Calculated properties

At the PBE+D3(BJ) level, NbW2MoS8 (Pmm2) (-2% biaxial strain in the (010) plane) shows a longest Mo–neighbour distance in the first coordination sphere of 2.401 Å and an ε_zz (z normal to the (010) plane) of 0.584 %.
According to vdW-DF-C09, AuBr (P42/ncm) (remark: without LO-TO splitting) has a top zone-centre optical mode of 246 cm⁻¹.
According to r2SCAN meta-GGA, LuNbO4 (P2/c) has a shortest O–X distance (X in the first shell) of 1.859 Å and a longest O–neighbour distance in the first coordination sphere of 1.957 Å.
At the DFT (PBE) level, tetragonal TiPbO3 (P4mm) (remark: doubtful: it relaxed to a cell whose proportions differ from the given one's by over 8%) shows a CBM effective mass of 0.96 m_e.